Task: estimate the r2SCAN meta-GGA result for YCuAs [P-6m2].
Answer: resistivity–mean free path product in the basal plane 16.58 10⁻¹⁶ Ω m² and c-axis resistivity scaling figure of merit (ρ_0λ) 16.64 10⁻¹⁶ Ω m²

Task: estimate the GGA-PBEsol result for TiPt2 [I4/mmm].
Answer: resistivity–mean free path product in the basal plane 9.186 10⁻¹⁶ Ω m² and c-axis resistivity scaling figure of merit (ρ_0λ) 19.15 10⁻¹⁶ Ω m²

Q: What does r2SCAN meta-GGA give for Rh2ZnAl [P4/mmm, no. 123]?
A: The resistivity–mean free path product in the basal plane is 11.22 10⁻¹⁶ Ω m² and the c-axis resistivity scaling figure of merit (ρ_0λ) is 12.80 10⁻¹⁶ Ω m².

Q: What does GGA-PBEsol give for platinum [R-3m, no. 166]?
A: The resistivity–mean free path product in the basal plane is 3.808 10⁻¹⁶ Ω m² and the c-axis resistivity scaling figure of merit (ρ_0λ) is 5.812 10⁻¹⁶ Ω m².

Q: What does r2SCAN meta-GGA give for BaCd2Sb [P4mm, no. 99]?
A: The resistivity–mean free path product in the basal plane is 27.75 10⁻¹⁶ Ω m² and the c-axis resistivity scaling figure of merit (ρ_0λ) is 28.04 10⁻¹⁶ Ω m².

Task: estimate the GGA-PBEsol result for NiSnSb [R-3m].
Answer: resistivity–mean free path product in the basal plane 12.25 10⁻¹⁶ Ω m², c-axis resistivity scaling figure of merit (ρ_0λ) 9.967 10⁻¹⁶ Ω m², Poisson's ratio (Hill) 0.414, longitudinal wave velocity of the polycrystalline aggregate 3.832 km/s, transverse wave speed c_T in a polycrystalline solid 1.468 km/s and θ_D^el 181.3 K

Task: estimate the r2SCAN meta-GGA result for TaRh2Cu [P4/mmm, no. 123].
Answer: resistivity–mean free path product in the basal plane 29.20 10⁻¹⁶ Ω m² and c-axis resistivity scaling figure of merit (ρ_0λ) 35.60 10⁻¹⁶ Ω m²

Task: estimate the GGA-PBEsol result for AlNiP [I4/mmm, no. 139].
Answer: resistivity–mean free path product in the basal plane 10.49 10⁻¹⁶ Ω m², c-axis resistivity scaling figure of merit (ρ_0λ) 13.72 10⁻¹⁶ Ω m² and Poisson's ratio (Hill) 0.409